First-principles data

A lattice Ge atom given an initial recoil energy in SiGe (space group No. 216) (144-atom simulation box at 0 K, individual trajectory at recoil energy 24.8 eV, 4 bonded Si neighbours, impulse along [0.75 0.4 1] at 54° to the direction towards one of them, Ge atom 3.7 Å forward along the recoil axis and 1.3 Å off it) was studied in RPBE on r²SCAN geometries (remark: not checked against measurements; may depend on the cell's size, as an interstitial ended nearer an image of its vacancy), where its stored energy E_stored of the displacement damage after structural relaxation equals 5.30 eV.